First-principles data

With r²SCAN, we obtain for the F-N complex (off-center substitutional F at the Ru site, interstitial N) in Ru (ruthenium) (#194) (96-site supercell, pair separation 4.24 Å, 1 common host neighbor, F coordinated by 5 Ru and N by 5 Ru) a d_min(N-Ru) of 1.86 Å.